Computed values

Task: estimate the PBEsol result for orthorhombic ordered LaCo4Al0.5Ga0.5 (Immm, #71).
Answer: E_mix (ref. LaCo4Al and LaCo4Ga, both Cmmm) -0.177 meV per atom, Poisson's ratio (Hill) 0.319, polycrystalline P-wave velocity 5.057 km/s, transverse elastic wave velocity in the polycrystal 2.610 km/s and ΘD (elastic) 357.8 K